{"formula": "Ba₃IrMn₂O₉", "sg": "R3m", "xc": "SCAN", "net spin moment [μB per atom]": 0.07}
{"formula": "double perovskite BaLaMn₂O₆", "case": "spin-polarized, FM", "lab value": "BaLaMn2O6 (A-site ordered perovskite, tetragonal, P4/mmm): saturation moment per atom 0.6 μB (in 5 T field, magnetization)", "xc": "PBEsol", "net spin moment [μB per atom]": 0.70}
{"formula": "O3-NaVS2", "sg": "R-3m", "xc": "LDA", "remark": "not the ground state", "net spin moment [μB per atom]": 0.49}
{"formula": "Ta₄Co₆RhCu", "sg": "Cm", "case": "(100) in-plane biaxial strain of -2.4%, no out-of-plane cell relaxation", "xc": "PBEsol", "net spin moment [μB per atom]": 0.16}
{"formula": "Mn₅Co₃", "sg": "Im3̄m", "xc": "PBEsol", "remark": "doubtful", "net spin moment [μB per atom]": 1.70}
{"formula": "BaTi₂HfO₆", "sg": "R32", "xc": "AM05", "net spin moment [μB per atom]": 0.16}
{"formula": "PbCaVO₄", "sg": "I4mm", "xc": "r²SCAN+rVV10", "net spin moment [μB per atom]": 0.14}
{"formula": "MnCo₃Ni", "sg": "R3m", "case": "pressure: 6 GPa", "xc": "r2SCAN", "net spin moment [μB per atom]": 1.72}